Calculated properties

Q: What does DFT (r2SCAN) give for tetragonal WRuNi2Ge2 (space group P4mm, tetragonal)?
A: The density of states within about 0.2 eV of the Fermi level is 0.685 states/eV per atom, the spin polarisation near the Fermi level is -28.49 % and the largest spin moment on one atom is 0.900 μB.

Q: What does r2SCAN+D3(BJ) give for monoclinic Mo2SnSe6 (space group Cm, monoclinic) (-1.6% (001) biaxial strain)?
A: The density of states within about 0.2 eV of the Fermi level is 0.291 states/eV per atom, the energy relative to the unstrained cell is 3.657 meV/atom and the mean in-plane stress, positive in tension is -1.569 GPa.